When NaMnIn2Cl5 in #36 is calculated with DFT-HSE06, the theoretical min. direct gap is 3.18 eV.